First-principles data

Boltzmann equation in r²SCAN+rVV10 predicts that Y$_{2}$CS [R$\bar{3}$m] has a relative coherence contribution to the lattice thermal conductivity at room temperature (BTE, r2SCAN) of 0.81 % and an average frequency-normalised phonon linewidth at room temperature (Boltzmann transport, r2SCAN) of 1.32 %.
HSE predicts that CsCuCdS$_{2}$ [I$\bar{4}$m2] has a magnetization M of 0.00 μ_B/atom.
strained cells' levels (r²SCAN, without spin-orbit coupling) gives AgMg2GaSe4 [I-42m] a deformation potential Ξ of the conduction band of 4.0 eV.
HSE gives cubic perovskite BaZrO$_{3}$ a theoretical energy band gap of 4.69 eV. When it is measured, the band gap is 5.3 eV (cubic perovskite).